Computed values

| compound | space group | case | functional | remark | result |
|---|---|---|---|---|---|
| Cu2O(100) with 5.6 bridging OH per nm² (a model of copper's native oxide) | - | reaction O-H* + Ru(tmm)(CO)3 → O-Ru(CO)3(tmm·H)* (Ru(tmm)(CO)3 = tricarbonyl(trimethylenemethane)ruthenium) at a full inhibitor layer of (dimethylamino)trimethylsilane (bound by SiMe3(NMe2) + H* → SiC3H9* + C2H7N; 2.8 per nm²), less one molecule per cell,, 1.43 nm² cell, gas at 10 Pa | transition-state theory on rev-vdW-DF2//r²SCAN+rVV10 | not checked against measurements; the product can fall back, so it assumes a further step that takes 1 s; with estimated vibrations | common logarithm of the net per-site reaction rate in s⁻¹ at 150 °C, competition from other reactions ignored -17.9; common logarithm of the net per-site reaction rate in s⁻¹ at 250 °C, competition from other reactions ignored -17.1; common logarithm of the net per-site reaction rate in s⁻¹ at 350 °C, competition from other reactions ignored -16.6 |
| zincblende Si₀.₅Ge₀.₅ | - | Zn in an interstitial position, an ordered alloy, in the lowest form on its migration path | DFT (PBEsol) | not checked against measurements | isotropic elastic dipole in charge state 0 (positive for lattice expansion) 6.4 eV |
| gas-phase reaction HfCp(OMe)3 → HfCp(OMe)2 + OMe | - | - | PBE0-D3(BJ) | not checked against measurements | bond dissociation enthalpy at 298 K 443.1 kJ/mol; reaction entropy at 298 K and 1 bar 173 J/(mol K) |
| anatase (titania) | - | vacancy on the Ti sublattice next to H in an interstitial position, charge -3, atom: O with 2 Ti at 1.79 to 1.81 Å, 2.3 Å from the defect | r²SCAN ΔSCF | such values missed their lab check | change in oxygen 1s binding energy from its perfect-crystal value -0.76 eV; initial-state component of the oxygen 1s XPS chemical shift, referenced to the defect-free host -0.72 eV; final-state contribution to the O 1s core-level shift relative to the perfect crystal -0.04 eV |
| a (001) superlattice of rock-salt MgO and BeO | - | 5 and 1 cation planes in turn, stress-free, space group P21, pseudocubic axes a ≤ b | DFT (PBEsol) | not checked against measurements; functionals give different space groups | average polar displacement of Mg along a 0.000 angstrom; average polar displacement of Mg along b 0.051 angstrom; average Mg polar off-centering along c 0.000 angstrom; ionic polarization P_ion (nominal charges) 17.8 μC/cm² |
| NiScSn | Pnma | r2SCAN structure, axes b < a < c | PBEsol + Boltzmann transport with a constant relaxation time | the same calculation in r2SCAN missed its lab check on Hall coefficients for a constant mean free path; so anisotropic that a polycrystal's value can lie far from the mean | ordinary low-field Hall coefficient RH for B ∥ a at 295 K (negative for electrons) 7.21 ×10⁻¹⁰ m³/C; low-field Hall coefficient R0 for H ∥ b at T = 295 K 0.814 ×10⁻¹⁰ m³/C; ordinary part of the weak-field Hall coefficient at 295 K for H//c (RH < 0 if electron-like) 2.43 ×10⁻¹⁰ m³/C; 295 K ordinary Hall coeff. (low field, avg. over directions, − for electrons, + for holes) 3.49 ×10⁻¹⁰ m³/C |
| gas-phase dissociative electron attachment e⁻ + AcOnBu → nBu + OAc⁻ | - | parent molecule: butyl acetate | B2GP-PLYP-D3(BJ)//ωB97X-D3(BJ) | not checked against measurements | Eth (thermochemical, 0 K) 0.54 eV |
| slab model of the monoclinic ZrO₂ (1̄11) surface (P21/c, free-standing, 5 cation layers) | - | with 2 × (O replaced by 2 F) on each face per 44 Å² cell | r²SCAN+rVV10 | the same calculation in HSE06 missed its lab check; the k-mesh can miss a band edge | ionisation energy I from bulk Ev at the face with higher E_vac 9.03 eV; ionisation energy from the bulk band edge (face with the lower vacuum level) 8.24 eV |